{"compound": "Fe3SO6", "space_group": "R3", "system": "at 15 GPa", "method": "DFT-r2SCAN", "(V − V_0)/V_0 [%]": -16.10}
{"compound": "hexagonal CoRhAs", "space_group": "P-62m, hexagonal", "system": "at a pressure of 6 GPa", "method": "DFT-PBEsol", "(V − V_0)/V_0 [%]": -2.718}
{"compound": "rhombohedral Ta3V3GaGe", "space_group": "R3, rhombohedral", "system": "at a pressure of 5 GPa", "method": "DFT-PBEsol", "(V − V_0)/V_0 [%]": -2.447}
{"compound": "tetragonal ordered GaAs0.5Sb0.5", "space_group": "P-4m2, tetragonal", "system": "at a pressure of 1 GPa", "method": "DFT-PBE", "(V − V_0)/V_0 [%]": -1.650}
{"compound": "In5Bi3", "space_group": "I4/mcm", "system": "at 2 GPa", "method": "DFT-r2SCAN", "(V − V_0)/V_0 [%]": -4.074}
{"compound": "tetragonal TiGeO4", "space_group": "P-4m2, tetragonal", "system": "at a pressure of 2 GPa", "method": "DFT-PBE", "(V − V_0)/V_0 [%]": -1.944}
{"compound": "trigonal Ni2NBr", "space_group": "P3m1, trigonal", "system": "at a pressure of 10 GPa", "method": "DFT-PBEsol", "(V − V_0)/V_0 [%]": -7.082}
{"compound": "Fe2PBr", "space_group": "R-3m", "system": "at 6 GPa", "method": "DFT-PBEsol", "(V − V_0)/V_0 [%]": -4.524}